| crystal | symmetry | system | theory | volume [Å³ per atom] |
|---|---|---|---|---|
| Mg5CdTe2SSe3 | Pmm2 | - | vdW-DF2 | 24.4 |
| Zn2HgCdS4 | #8 | at 2 GPa | hybrid DFT (HSE06) | 22.1 |
| Zn3NiLi4 | #123 | - | DFT (r2SCAN) | 13.4 |
| Sn4Si3C | P3m1 | - | MACE-MPA-0 (machine-learned potential) | 24.7 |